Simulation summary

Calculations on BaPdP (P6$_{3}$/mmc) with PET-MAD-S 1.6 (machine-learned potential) yield a mean atomic volume of 24 Å3/atom.